Calculated properties

CsGe<sub>2</sub>Ir<sub>4</sub>LaSi<sub>2</sub> (space group P4/mmm, tetragonal) | r²SCAN | volume: 21.4 Å³ per atom